DFT results

Task: estimate the RPBE result for a single Mo adatom on Cu(111) with 0.25 ML Ru substituted into the top layer (remark: not checked against measurements; the adatom is metastable, as it's lower once it enters or rearranges the surface; it may sink or react before it hops; the slab's magnetism may be an artefact; the added element's arrangement is assumed).
Answer: hopping diffusion barrier in the easiest direction 0.975 eV and barrier for exchange with a surface atom 0.956 eV